CH3CC on CN-precovered Ru(0001) (2.0 CN/nm²), 1.02 nm² of surface per periodic cell / rev-vdW-DF2 / shortest adsorbate-to-substrate C–Ru bond distance 1.97 Å / longest C-C bond length in the adsorbate 1.50 Å / internal C-H bond length of the adsorbate 1.10 Å